Simulation summary

crystal & symmetry & case & functional & result \\
\hline
ReAuO$_4$ & I4$_1$/a, tetragonal & - & SevenNet-l3i5 (machine-learned potential) & cell volume per atom 15.2 Å3/atom \\
ordered Ba$_{0.5}$Sr$_{0.5}$TiO$_3$ & Fm$\bar{3}$m, cubic & +4.5% (001) biaxial strain & PET-OMat-S (machine-learned potential) & total energy per atom referenced to zero strain 44.61 meV atom⁻¹; ⟨σ$_∥$⟩ (tension positive) 11.44 GPa \\